Computed values

Q: What does r2SCAN give for NiAl (No. 221) (under [221] uniaxial tensile stress)?
A: The initial modulus of elasticity is 268 GPa.